[MACE-MPA-0 (machine-learned potential)] monoclinic Mg2TiGeO6 (C2/m): E_form = -2.55 eV atom⁻¹
[PBEsol] monoclinic YPtSiGe (C2/m): E_form = -0.95 eV atom⁻¹